{"formula": "α-quartz SiO₂", "case": "complex formed by a magnesium substitutional on silicon and a germanium substitutional on silicon (Mg_Si–Ge_Si), charge -1, spin 1/2, about C1 symmetry, nucleus: O with 1 Ge at 1.74 Å and 1 Mg at 1.97 Å, with the most spin", "xc": "DD-PBE0 on HSE06 geometries", "remark": "HSE06, which gave the structure, may spread the hole too far", "a_iso(¹⁷O) [MHz]": -61.7, "¹⁷O anisotropic HFCC A_aniso (A∥ = A_iso + 2A_aniso) [MHz]": -107, "eQV_zz/h at the ¹⁷O nucleus [MHz]": 10.5, "Voronoi atomic spin population ρ [electrons]": 0.697}
{"formula": "the reaction ScCp3* → ScCp2* + (Cp)* on Al/Sc-terminated Al3Sc(111) precovered with 2.5 CH3CH(CH2)CH3 per nm²", "case": "2.03 nm² cell", "xc": "harmonic transition-state theory on rev-vdW-DF2", "remark": "this method missed its lab check on clean surfaces' barriers; the barrier may be too high, as the path starts above the reactants' lowest state; any barrier to entering the layer is left out; only an estimate, as no saddle converged; may be too fast, as any rise to the separated fragments isn't counted", "log10 of the reactive sticking coefficient at 300 °C, neglecting site blocking by the layer": 0.0}
{"formula": "dissociation of adsorbed CH₃COH into adsorbed CH₃CO and H on Pt(111)", "xc": "harmonic transition-state theory on optB88-vdW//rev-vdW-DF2", "remark": "the same calculation in rev-vdW-DF2 missed its lab check on barriers", "200 °C forward rate constant, log10(k/s⁻¹)": 11.8, "300 °C forward rate constant, log10(k/s⁻¹)": 12.0, "400 °C forward rate constant, log10(k/s⁻¹)": 12.1, "log10 of the reverse reaction rate per site in s⁻¹ at unit coverages and 300 °C": 10.4}
{"formula": "intermetallic Ru₂Al₃", "sg": "I4/mmm, No. 139", "case": "magnesium diffusion via vacancies, replacing aluminum, with an aluminum-site vacancy as its partner", "xc": "optB86b-vdW on r²SCAN geometries", "remark": "the same calculation in r2SCAN missed its lab check; an upper bound", "diffusion activation energy at constant vacancy concentration [eV]": 0.86}
{"formula": "amorphous gallium-zinc oxide (1:1 Ga:Zn)", "case": "O atom (bonded to 2 Ga and 1 Zn; 3.17 Å from the defect) at an O vacancy holding one H (charge -1; as H on metal; the missing O was bonded to 2 Ga and 1 Zn; nearest metals Zn at 1.7 Å, Ga at 1.7 Å, Ga at 2.1 Å, Zn at 3.4 Å and Ga at 3.5 Å)", "xc": "HSE06 on r²SCAN geometries", "remark": "such values missed their lab check; a learned potential made the glass; metals trap two of the electrons", "C_Q(¹⁷O) [MHz]": 5.65}
{"formula": "zinc-blende ZnTe", "case": "complex formed by a tellurium vacancy and a phosphorus substitutional on tellurium (V_Te–P_Te), lowest-energy configuration for each charge state", "xc": "DD-r²SCAN", "remark": "not checked against measurements", "relaxation volume in charge state +1 with the Fermi level at the valence band maximum [Å3]": 5.5, "relaxation volume in charge state +1 with the Fermi level at the conduction band minimum [Å3]": 22.4, "minimum dE_f/dε over defect orientations for biaxial tensile strain in the (001) plane, q = +1, EF at the VBM [meV/%]": -25, "max. slope of formation energy vs. (001) biaxial tensile strain across orientational variants of the defect, q = +1, EF = VBM [meV/%]": -11, "strain sensitivity of the defect formation energy under [110] uniaxial tensile stress, signed minimum over orientations (q = +1, Fermi level at VBM) [meV/%]": -19, "strain coefficient of the formation energy (tension positive) for uniaxial loading along [110] with free lateral relaxation, most positive over orientations, charge +1, Fermi level at EV [meV/%]": -6}
{"formula": "6-cation-layer CeO₂(100) slab (fluorite, Fm-3m) in vacuum", "case": "per face and per 29 Å² cell: 1 O exchanged, each for 2 Cl", "xc": "r²SCAN+rVV10", "remark": "not checked against measurements", "separation of cation layers 1 and 2 (layer 1 outermost, mean of the two faces) [Å]": 2.687, "separation of cation layers 2 and 3 (layer 1 outermost, mean of the two faces) [Å]": 2.718, "separation of cation layers 3 and 4 (layer 1 outermost, mean of the two faces) [Å]": 2.713}
{"formula": "subsurface interstitial O under the Co/Si-terminated CoSi2(110) surface", "case": "the most weakly bound atom of an adsorbed layer of 9.9 O atoms/nm² (8 per cell), with the others left on the surface, most stable site 2.15 to 4.3 Å deep", "xc": "RPBE on rescaled rev-vdW-DF2 geometries", "remark": "the same calculation in rev-vdW-DF2 missed its lab check on pure metals", "ΔE vs. O(ads) [eV]": 2.61}